Computed values

spinel CdCr2S4 [Fd-3m], no spin by PBEsol+U (remark: doubtful: it includes the strain energy of another functional's geometry) -> total energy with respect to the ferromagnetically initialized calculation 2769 meV per Cr atom